| Crystal | Space group | System | Functional | Remark | Result |
|---|---|---|---|---|---|
| InSb-I | - | (110) surface, d_slab = 7.0 Å | DFT (PBEsol) | doubtful: it includes the strain energy of another functional's geometry | surface energy 0.5 J/m2 |
| Mg2ZnO3 | C2/m | (010) surface, d_slab = 4.5 Å | DFT (PBE) | - | calculated bandgap energy 0.9 eV |
| Ga2TeSe | - | neutral Se antisite on the Te site in a sheet, periodic cell with 36 atoms | DFT (PBEsol) | doubtful | electron affinity χ 4.2 eV |
| Sn2Ge2H | - | 2D slab, F substituted for the outermost H atoms | DFT (PBE) | doubtful | work function φ 7.3 eV |